Simulation summary

When GeSb2Se4 [R-3m] (-1.5% uniaxial strain along [0001]) is calculated with LDA, the E_strain is 0.906 meV per atom and the uniaxial stress σ (positive in tension) is -0.814 GPa. When SrAgSCl [P4/nmm] (uniaxially strained by +2.4% along [001], zero transverse strain) is calculated with r2SCAN, the E_strain is 2.508 meV per atom and the uniaxial stress σ (positive in tension) is 1.427 GPa. We ran r2SCAN on In4P2AsSb [P3m1] ((0001) in-plane biaxial strain of -2%) and found that its E_strain is 8.964 meV per atom and its mean biaxial stress (tension positive) is -2.579 GPa. When InGa6P7 [R3m] (-2% biaxial strain in the (0001) plane) is calculated with PBEsol, the E_strain is 9.882 meV per atom and the mean biaxial stress (tension positive) is -3.916 GPa.